Ru(0001) surface with a 1/4 ML p(2×2) oxygen adlayer in hcp hollow sites, C atom (bonded to H, 2 C and Ru; one of 9 alike) of intact adsorbed RuCp2, surface coverage 0.99 nm⁻²; r²SCAN ΔSCF on r²SCAN+rVV10 geometries (remark: not checked against measurements); initial-state part of the C 1s shift (relative to C bonded to H, 2 C and Ru in gaseous RuCp2, after adding the adsorbate-free surface's work function) 1.27 eV
bare (100) face of TiN, C atom (in C6H18N3Sn; bonded to 3 H and N; one of 6 alike) of reacted Sn(NMe2)4 (split into C6H18N3Sn (on Ti) and C2H6N (on Ti)), surface coverage 0.86 nm⁻²; r²SCAN ΔSCF on r²SCAN+rVV10 geometries (remark: not checked against measurements; other products may be lower); initial-state contribution to the C 1s core-level shift relative to C bonded to 3 H and N in gas-phase Sn(NMe2)4, after adding the work function of the adsorbate-free surface -0.20 eV
Mo(110) with one threefold-site O atom per two top-layer Mo atoms (2×1 periodicity), C atom (in C3H9Si; bonded to 3 H and Si; one of 3 alike) of the adsorbed product of the step SiMe3(NMe2) → SiMe3* + NMe2*, surface coverage 0.89 nm⁻²; r²SCAN ΔSCF on r²SCAN+rVV10 geometries (remark: not checked against measurements; the product may have lower forms); initial-state contribution to the C 1s core-level shift relative to C bonded to 3 H and Si in gas-phase SiMe3(NMe2), with the work function of the adsorbate-free surface added 1.29 eV